First-principles data

With ωB97M-V//ωB97X-D3(BJ), we obtain for gaseous CoO (name: cobalt monoxide) a cobalt 4s content of the orbital vacated by vertical electron removal of 46 %, a cobalt 3d content of the orbital vacated by vertical electron removal of 45 %, an oxygen 2p content of the orbital vacated by vertical electron removal of 8 % and a r_rms (ionized orbital, vertical ionization) of 1.3 Å.